POF in P21 by r2SCAN+rVV10 => electron m* (∥ b) 0.78 m_0, electron effective mass in a direction tilted 6 degrees from the c axis 2.4 m_0, m_e* (6° from a*) 12 m_0
C13H15Cl4NO4 in P21 by HSE06 => calculated E_gap 4.6 eV
Y3Pd8Ag in R3m by r²SCAN => average Bader volume of Y 15.3 Å^3, average Bader volume of Pd 19.0 Å^3, average Bader volume of Ag 20.1 Å^3
K6ZnS4 in P63mc by r2SCAN+rVV10 => formation energy relative to the convex hull 0.0 meV/atom, E_coh per atom 3.07 eV atom⁻¹, density 2.29 g/cm^3
W2MoCr in P4/mmm by r²SCAN => mean atomic volume 15 Å3/atom
Th6TcIn2 in P-62m by r²SCAN => average Bader volume of Th 29.2 Å^3, average Bader volume of Tc 24.5 Å^3, average Bader volume of In 30.9 Å^3
C16H14N2O3 in P-1 by r2SCAN+rVV10 => average Bader volume of C 9.7 Å^3, average Bader volume of H 6.2 Å^3, average Bader volume of O 15.8 Å^3, average Bader volume of N 14.4 Å^3
Ca5Pt2Sb in I4/mcm by r²SCAN => shortest Pt–Pt distance 2.72 Å, nearest-neighbour bond length d(Ca–Pt) 2.98 Å, nearest-neighbour bond length d(Ca–Sb) 3.34 Å